aqueous oxidation of the Si-P bond of SiH2(OH)-PH2 (a cluster model of phosphorus-doped silicon) by peracetic acid with HF, 3 further explicit waters, etchant at 1 mol/L, its parts already together, a second alternative to the lowest path found, multistep oxidation; PBE0-D3(BJ)/SMD//B3LYP-D4 (remark: this method missed its lab check; the vibrations don't confirm a saddle); Gibbs energy barrier at 25 °C (largest rise from the reactants or any minimum reached first) 76.4 kJ/mol
the aqueous cleavage of the Zn-Te bond of Zn(OH)(H2O)2-TeH (a cluster model of ZnTe) by H3PO4, 3 further explicit waters, etchant at 1 mol/L, a path on which the metal first binds the new group; LC-ωPBE-D3(BJ)/SMD//B3LYP-D4 (remark: this method missed its lab check; the metal has fewer neighbors than in many solids, so may react far more easily than its film; the metal may hold too few waters; ωB97M-V's barriers on metals are below measured ones); Gibbs energy barrier at 25 °C (largest rise from the reactants or any minimum reached first) 45.0 kJ/mol; log10 of the Eyring rate per bond in s⁻¹ (25 °C, 1 mol/L of etchant) 4.9
H3PO4-mediated Ga–N bond scission in the GaN model cluster GaF2(H2O)-NHGa(OH)2(H2O) in water, microsolvated by 3 extra waters, 1 mol/L etchant, metal binds the entering ligand first; ωB97M-V/SMD//B3LYP-D4 (remark: this method missed its lab check; the metal has fewer neighbors than in many solids, so may react far more easily than its film; the metal may hold too few waters; ωB97M-V's barriers on metals are below measured ones; forms with a further bridge, which can be much lower, were left out); Gibbs energy barrier at 25 °C (largest rise from the reactants or any minimum reached first) 70.4 kJ/mol; log10 of the Eyring rate per bond in s⁻¹ (25 °C, 1 mol/L of etchant) 0.5
aqueous H2O2/HF oxidation of the corner Si(OH)-Si bond on an H-terminated Si10 cage representing Si(111), 3 extra explicit H2O, preassociated etchant at 1 mol/L, multistep oxidation; ωB97M-V/C-PCM//B3LYP-D4 (remark: this method missed its lab check); Gibbs energy barrier at 25 °C (largest rise from the reactants or any minimum reached first) 106.0 kJ/mol; log10 of the Eyring rate per bond in s⁻¹ (25 °C, 1 mol/L of preassociated etchant) -5.8
Si-Si bond breaking in SiH2-Si by F⁻/NH4⁺ in water, edge site, ten-atom Si cage with H termination, (100)-face cluster model, with 3 extra water molecules treated explicitly, 1 mol L⁻¹ preassembled etchant, via an associative pathway; LC-ωPBE-D3(BJ)/SMD//B3LYP-D4 (remark: this method missed its lab check); Gibbs energy barrier at 25 °C (largest rise from the reactants or any minimum reached first) 119.7 kJ/mol; log10 of the Eyring rate per bond in s⁻¹ (25 °C, 1 mol/L of preassociated etchant) -8.2
W–O bond cleavage in WO2(OH)-OWO2OH (a cluster model of WO3) by OH⁻ in aqueous solution, reactants plus 4 explicit H2O, etchant conc. 1 M, hydrolysis route; ωB97M-V/SMD//B3LYP-D4 (remark: this method missed its lab check; the metal has fewer neighbors than in many solids, so may react far more easily than its film; the metal may hold too few waters; ωB97M-V's barriers on metals are below measured ones; forms with a further bridge, which can be much lower, were left out); Gibbs energy barrier at 25 °C (largest rise from the reactants or any minimum reached first) 40.4 kJ/mol; log10 of the Eyring rate per bond in s⁻¹ (25 °C, 1 mol/L of etchant) 5.7
Si-H bond oxidation by H2O2 in aqueous solution (Si cluster model Si(SiH3)3-H), 2 additional explicit water molecules, 1 M etchant, stepwise oxidation; DLPNO-CCSD(T)/CBS//B3LYP-D4 plus ωB97M-V/SMD solvation (remark: this method missed its lab check); Gibbs energy barrier at 25 °C (largest rise from the reactants or any minimum reached first) 144.5 kJ/mol; log10 of the Eyring rate per bond in s⁻¹ (25 °C, 1 mol/L of etchant) -12.5
aqueous hydrolysis of the silicon–nitrogen bond by H2O in silicon nitride modeled as the Si(NH2)3-NH2 cluster, neat H₂O, associative path, 6 added explicit H₂O; r2SCAN-D4/SMD//B3LYP-D4 (remark: this method missed its lab check; ωB97M-V's Si-N barriers are far below those from measured etch rates); Gibbs energy barrier at 25 °C (largest rise from the reactants or any minimum reached first) 56.8 kJ/mol; log10 of the Eyring rate per bond in s⁻¹ (25 °C, in pure water) 2.8